DFT results

Formula	Case	Theory	Remark	log10(reaction probability per collision from the gas) at 300 °C, site blocking by the layer ignored
decomposition of surface-bound MoO₂Cl₂ to surface-bound MoO₂Cl and Cl on Mo(321) with 7.2 coadsorbed CO per nm²	surface cell area 1.11 nm²	harmonic transition-state theory on RPBE//rev-vdW-DF2	the barrier may be too high, as the path starts above the reactants' lowest state; the surface itself rearranges; the layer rearranges into a higher form than its reference, and a lower one may exist; may be too fast, as any rise to the separated fragments isn't counted	0.0
the reaction Ru(cymene)(tmm)* → Ru(cyclo[C(C(CH3)2)CHCHC(CH3)CHCH])(tmm)* + H* on Ru(0001) precovered with 3.8 NH per nm²	1.59 nm² cell, cymene: p-cymene, tmm: trimethylenemethane	harmonic transition-state theory on rev-vdW-DF2	this method missed its lab check on clean surfaces' barriers; any barrier to entering the layer is left out; may be too fast, as any rise to the separated fragments isn't counted	-0.1